Simulation summary

crystal & symmetry & theory & remark & RPBE electric double-layer capacitance [μF/cm²] & E_pzc from RPBE [V] \\
\hline
Pd5Se4 & No. 14 & RPBE & on (10−2) & 13.8 & 0.42 \\